| crystal | case | functional | remark | result |
|---|---|---|---|---|
| α-cristobalite SiO2(101) with 4.9 single silanols per nm² | O atom (in a molecule with no bond to the surface; bonded to C and Si; accepting an H bond from O; one of 4 alike) of intact adsorbed Si(OEt)4, coverage 0.61 per nm² | r²SCAN ΔSCF on r²SCAN+rVV10 geometries | its lab check passed, but had no case like this | O 1s BE (vs. E_vac of the adsorbate-free surface, one-point calibration to experiment) 538.30 eV; ΔEB(O 1s) relative to the substrate line 0.33 eV; O 1s XPS shift due to initial-state effects, measured from the substrate's own peak 0.37 eV; final-state term of ΔEB(O 1s) relative to the substrate peak -0.04 eV |
| pristine (0001) facet of α-phase Al2O3 | surface O atom (bonded to H and 3 Al; donating an H bond to O; 0.1 Å below the adsorbate-free surface's top heavy atom) beside reacted acetic acid (split into C2H3O2 (on Al) and H (on O)), areal coverage of 0.73 per square nanometer | PBEsol ΔSCF on r²SCAN+rVV10 geometries | other products may be lower | O 1s BE (vs. E_vac of the adsorbate-free surface, one-point calibration to experiment) 537.28 eV; ΔEB(O 1s) relative to the substrate line 1.82 eV |
| hydroxylated monoclinic HfO2(001), with 7.6 bridging OH per nm² | surface O atom (bonded to 2 Hf, and to Ta of the adsorbate; 0.1 Å above the adsorbate-free surface's top heavy atom; one of 2 alike) beside the adsorbed product of the step O-H* + TaCl5 → O-TaCl4* + HCl, coverage 0.95 per nm² | HSE06 ΔSCF on r²SCAN+rVV10 geometries | its lab check passed, but had no case like this; the product may have lower forms | O 1s BE (vs. E_vac of the adsorbate-free surface, one-point calibration to experiment) 535.56 eV; ΔEB(O 1s) relative to the substrate line 0.25 eV |